Computed values

RuAl (ruthenium monoaluminide) (No. 221), [011]-oriented step edge on the aluminum-terminated (100) face, unreconstructed, one layer high, from the vicinal (6 -1 1) surface with terraces 12.6 Å wide, third lowest-energy edge termination in PBEsol at midway chemical potentials, whose least coordinated atom is Al with 7 neighbours, with 1 fewer Al atom per period than the crystal and its terraces would have by LDA on rescaled PBEsol geometries (remark: the same calculation in r2SCAN+rVV10 missed its lab check) -> step formation energy per period at chemical potentials midway between the elemental limits 2394 meV, ledge energy per unit length at the centre of the chemical potential window set by the pure elements 571.7 meV/Å, step formation energy per period in the Ru-rich limit (μ_Ru of pure Ru) 1766 meV, step formation energy per period in the Al-rich limit (μ_Al of pure Al) 3022 meV
NiSi2, A step (close-packed, with a square microfacet) on the (111) surface, fluorite structure, unreconstructed, terrace ending in a whole Si-Ni-Si layer, one layer high, from the vicinal (223) surface with terraces 15.4 Å wide, lowest-energy edge termination in PBEsol at midway chemical potentials, whose least coordinated atom is Si with 5 neighbours, stoichiometric by DFT (PBEsol) (remark: the same calculation in r2SCAN+rVV10 missed its lab check) -> formation energy per step-edge period 741 meV, step line energy 194.3 meV/Å
Cu (copper) (No. 225), surface step with line direction [010] on the (100) plane, unreconstructed, one layer high, from the vicinal (301) surface with terraces 5.3 Å wide by LDA on rescaled PBEsol geometries (remark: the same calculation in r2SCAN+rVV10 missed its lab check) -> formation energy per step-edge period 341 meV, step line energy 96.5 meV/Å
NiAl (nickel monoaluminide) (No. 221), [011]-oriented step edge on the aluminum-terminated (100) face, unreconstructed, one layer high, from the vicinal (6 -1 1) surface with terraces 12.2 Å wide, third lowest-energy edge termination in PBEsol at midway chemical potentials, whose least coordinated atom is Al with 4 neighbours, with 1 more Al atom per period than the crystal and its terraces would have by DFT (PBEsol) (remark: the same calculation in r2SCAN+rVV10 missed its lab check) -> step formation energy per period at chemical potentials midway between the elemental limits 1281 meV, ledge energy per unit length at the centre of the chemical potential window set by the pure elements 316.3 meV/Å, step formation energy per period in the Ni-rich limit (μ_Ni of pure Ni) 1960 meV, step formation energy per period in the Al-rich limit (μ_Al of pure Al) 601 meV